{"formula": "Si: silicon with 1 B, 1 P and 1 H added, and 1 Si removed, in charge state +1, structure 3b6b69", "xc": "PBEsol", "energy from the start [eV]": -0.74}
{"formula": "BP with Be impurities at 10^19.7 cm⁻³, grown at 1100 °C under conditions corresponding to 0.29 on a scale from anion-poor (0) to anion-rich (1)", "xc": "HSE (25% exact exchange, 33% in cubic BN) defect energies in mass action", "log10 of the holes per cm³": 19.69, "log10 of the solubility per cm³": 19.08, "supersaturation [eV]": 0.355}